Task: estimate the DFT-PBEsol result for Ni2LaCaSi4 in Amm2, No. 38 (at p = 4 GPa).
Answer: density of states N(E) averaged over approximately E_F ± 0.2 eV 0.413 states/eV per atom

Task: estimate the rVV10 result for ordered VS1.5Se0.5 in Pm, No. 6.
Answer: density of states N(E) averaged over approximately E_F ± 0.2 eV 0.547 states/eV per atom, spin polarization near the Fermi level 3.56 %, VRH shear modulus G 26.31 GPa, Young's modulus (Voigt–Reuss–Hill average) 65.01 GPa, largest on-site spin moment 0.721 μ_B and VRH Poisson's ratio 0.235

Q: What does DFT (LDA) give for HfHgTe2 in P3m1?
A: The density of states N(E) averaged over approximately E_F ± 0.2 eV is 0.199 states/eV per atom and the average Fermi velocity is 4.149 10⁵ m/s.

Q: What does BEEF-vdW give for In2CO in R-3m, No. 166?
A: The density of states N(E) averaged over approximately E_F ± 0.2 eV is 0.170 states/eV per atom.

Task: estimate the DFT-PBEsol result for ordered Ti0.5Zr0.5GeAs in P4mm, No. 99.
Answer: density of states N(E) averaged over approximately E_F ± 0.2 eV 0.368 states/eV per atom, VRH shear modulus G 82.65 GPa, Young's modulus (Voigt–Reuss–Hill average) 202.6 GPa, second-order elastic constant C11 235.0 GPa, second-order elastic constant C12 72.81 GPa and second-order elastic constant C13 62.34 GPa

Q: What does DFT-PBEsol give for ordered Ta0.5Nb0.5P in Pmm2, No. 25?
A: The density of states N(E) averaged over approximately E_F ± 0.2 eV is 0.109 states/eV per atom, the VRH shear modulus G is 121.5 GPa, the Young's modulus (Voigt–Reuss–Hill average) is 305.8 GPa, the VRH Poisson's ratio is 0.259, the longitudinal sound velocity v_l (polycrystalline) is 6.442 km s⁻¹ and the S-wave velocity of the polycrystalline material is 3.675 km s⁻¹.

Task: estimate the DFT-HSE06 result for RuTiGe in P-6m2, No. 187.
Answer: density of states N(E) averaged over approximately E_F ± 0.2 eV 0.510 states/eV per atom and average Fermi velocity 4.656 10⁵ m/s

Task: estimate the rev-vdW-DF2 result for YB6 in Pm-3m, No. 221.
Answer: density of states N(E) averaged over approximately E_F ± 0.2 eV 0.122 states/eV per atom

Task: estimate the HISS result for Nb2Rh in I4/mcm.
Answer: density of states N(E) averaged over approximately E_F ± 0.2 eV 0.605 states/eV per atom

Q: What does DFT-r2SCAN give for SnPd2Cu in Fm-3m, No. 225?
A: The density of states N(E) averaged over approximately E_F ± 0.2 eV is 0.362 states/eV per atom and the average Fermi velocity is 9.759 10⁵ m/s.

Q: What does DFT-PBEsol give for MoB in I4_1/amd, No. 141 (shear strain of +2.25% between the [110] and [001] directions)?
A: The density of states N(E) averaged over approximately E_F ± 0.2 eV is 0.334 states/eV per atom, the E(ε) − E(0) is 3.652 meV atom⁻¹ and the stress in shear is 5.112 GPa.

Q: What does DFT-PBEsol give for FeP in I4_1md, No. 109?
A: The density of states N(E) averaged over approximately E_F ± 0.2 eV is 0.509 states/eV per atom, the average Fermi velocity is 3.239 10⁵ m/s, the spin polarization near the Fermi level is 12.33 % and the largest on-site spin moment is 1.127 μ_B.
In the lab, FeP (Pnma) shows an ordered moment of 0.37 μB (for Fe, 4.2 K, Fe II site).

Task: estimate the r²SCAN+SOC result for ordered Mg1.5Zn0.5Ag in P4/mmm, No. 123.
Answer: density of states N(E) averaged over approximately E_F ± 0.2 eV 0.284 states/eV per atom

Q: What does DFT (LDA) give for SrAuSn3 in I4mm?
A: The density of states N(E) averaged over approximately E_F ± 0.2 eV is 0.282 states/eV per atom.

Task: estimate the HISS result for RhIrTi4 in P4/mmm, No. 123.
Answer: density of states N(E) averaged over approximately E_F ± 0.2 eV 0.305 states/eV per atom

Task: estimate the PBEsol+D3 result for BaMgSb in I4/mmm.
Answer: density of states N(E) averaged over approximately E_F ± 0.2 eV 0.214 states/eV per atom

Q: What does DFT-HSE06 give for Al5AgPd4 in P4/mmm, No. 123?
A: The density of states N(E) averaged over approximately E_F ± 0.2 eV is 0.257 states/eV per atom.

Task: estimate the DFT-PBEsol result for CuAg3 in P4/mmm, No. 123.
Answer: density of states N(E) averaged over approximately E_F ± 0.2 eV 0.267 states/eV per atom, average Fermi velocity 11.75 10⁵ m/s, Drude plasma energy ħω_p averaged over directions 8.597 eV, free-carrier plasma energy in the ab plane 8.733 eV, unscreened plasma frequency along c 8.317 eV and ⟨ρλ⟩ (orientational average) 8.465 10⁻¹⁶ Ω m²

Q: What does vdW-DF3-opt1 give for AlAgTi in P6_3/mmc, No. 194?
A: The density of states N(E) averaged over approximately E_F ± 0.2 eV is 0.941 states/eV per atom.

Q: What does LDA+SOC give for Mn7Pd in Fm-3m, No. 225?
A: The density of states N(E) averaged over approximately E_F ± 0.2 eV is 2.454 states/eV per atom, the largest on-site spin moment is 2.902 μ_B and the max. abs. orbital moment on a single atom is 0.021 μ_B.

Q: What does DFT-r2SCAN give for Au2Sb in P6_3/mmc, No. 194?
A: The density of states N(E) averaged over approximately E_F ± 0.2 eV is 0.315 states/eV per atom, the Drude plasma energy ħω_p averaged over directions is 6.478 eV, the free-carrier plasma energy in the ab plane is 6.759 eV, the unscreened plasma frequency along c is 5.876 eV, the ⟨ρλ⟩ (orientational average) is 12.11 10⁻¹⁶ Ω m² and the ρ_0λ within the basal plane is 11.48 10⁻¹⁶ Ω m².

Task: estimate the r²SCAN+rVV10 result for TaMgI4 in R-3m, No. 166 (remark: doubtful: a missing or small moment may come from starting with too little spin, or none).
Answer: density of states N(E) averaged over approximately E_F ± 0.2 eV 0.368 states/eV per atom

Q: What does DFT-PBEsol give for SnMg3S4 in P4/mmm, No. 123?
A: The density of states N(E) averaged over approximately E_F ± 0.2 eV is 0.023 states/eV per atom.

Task: estimate the DFT (LDA) result for Pt2CuGa in P4/mmm.
Answer: density of states N(E) averaged over approximately E_F ± 0.2 eV 0.190 states/eV per atom and average Fermi velocity 5.251 10⁵ m/s